[r2SCAN] rhombohedral Cd3ZnSeTe3 in R3m, substitutional Sb impurity at the Te site (Sb_Te) (next to 1 Cd and 3 Zn), substituted fraction x = 1/12: unit-cell parameter a = 4.461 angstrom, cell length c = 44.38 angstrom, mean dopant-site bond length (CN = 4) = 2.674 angstrom, volume change per atom = -0.204 %
[r2SCAN] monoclinic MgCdZnO3 in Cm: V/N = 13.2 Å^3/atom
[PBEsol+D3(BJ)] orthorhombic Ga2S2Se in Imm2 (remark: doubtful: it includes the strain energy of another functional's geometry): formation energy per atom = -0.64 eV atom⁻¹
[r²SCAN+D4] monoclinic RbKBa3Sr3 in Pm: electronic density of states near the Fermi level (within about 0.4 eV) = 1.355 states/eV per atom
[r2SCAN] trigonal MgBe2As2 in P-3m1: V/N = 15.9 Å^3/atom
[PBE] orthorhombic Au3Bi(100) surface in Pmmn, 7.0 Å slab: surface energy γ = 0.69 J m⁻²
[LDA] WCoAl in P3112, (0001) surface, 6.4 Å film: electronic density of states near the Fermi level (within about 0.2 eV) = 0.594 states/eV per atom
[PBE] Hg3STe2 in P3m1, neutral Hg vacancy (next to 4 Te), 24-atom cell: calculated energy gap between occupied and unoccupied states = 0.000 eV